Simulation summary

Crystal, Symmetry, System, Functional, Remark, Result
orthorhombic ordered Al1.5Ga0.5SiO5, Pnn2, -, SevenNet-l3i5 (machine-learned potential), -, atomic volume 11 Å³/atom
hexagonal ScAgO2, P63/mmc, under 4 GPa pressure, r2SCAN meta-GGA, -, "frequency of the lowest Γ-point optical mode (negative values denote imaginary frequencies) 15.49 cm-1; κl,avg (300 K) 28.18 W/m·K; lattice thermal conductivity κ⊥ (normal to c) at room temperature 24.37 W/m·K; c-axis phonon thermal conductivity κph at room temperature 35.80 W/m·K; average lattice thermal conductivity of the isotopically pure crystal at room temperature 28.32 W/m·K"
monoclinic Ti2ZrSnS8, Cm, -, rVV10, -, mean density of states in a window of roughly ±0.4 eV centred on EF 0.159 states/eV per atom; largest normal-mode wavenumber at the simulation cell's Brillouin-zone center 352.2 cm-1
Rb2Na2HgAs2, R-3m, on the lattice of K2Na2HgAs2, r2SCAN meta-GGA, without LO-TO splitting, highest Γ-point phonon frequency 258 cm-1
rhombohedral ordered InP0.5Sb0.5, R3m, -, DFT (PBEsol), -, bulk modulus B 52 GPa
cubic Mg6Zn2N, Fm-3m, -, r2SCAN meta-GGA, -, computed band gap Eg 0.0 eV
rhombohedral NaLi2BiCl6, R3, -, DFT (PBEsol), -, atomic volume 23 Å³/atom
trigonal ordered Hg0.25Zn0.75Se0.25Te0.75, P3m1, -, Stillinger-Weber (force field), -, frequency of the lowest Γ-point optical mode (negative values denote imaginary frequencies) 34.55 cm-1